First-principles data

Compound; Space group; Case; Method; Remark; Result
Ti4TaNbRu6; I4mm; neutral Ta_Ru center (next to 2 Nb and 6 Ti), 24-atom cell; GGA-PBE; -; electronic DOS in a window of about ±0.4 eV centered on the Fermi energy 0.460 states/eV per atom
MoSi4C5; R3m; N_C center (site 1 of 5), 6.67% N; r²SCAN; doubtful: the average over energy may be far from the value at the Fermi level itself, and can even change the other way; electronic DOS in a window of about ±0.4 eV centered on the Fermi energy 0.188 states/eV per atom
rock-salt cadmium monoxide; -; neutral V_O center, 32-atom cell; r2SCAN+D4; doubtful: the average over energy may be far from the value at the Fermi level itself, and can even change the other way; electronic DOS in a window of about ±0.4 eV centered on the Fermi energy 0.022 states/eV per atom
monostrontium ruthenate; Imma; F_O center (5-fold site), 1 in 18; GGA-PBEsol; -; "electronic DOS in a window of about ±0.4 eV centered on the Fermi energy 0.580 states/eV per atom; spin polarisation of the electronic states near the Fermi level -14.31 %; total spin moment per cell 8.783 μB; highest spin magnetic moment among all atomic sites 0.861 μB"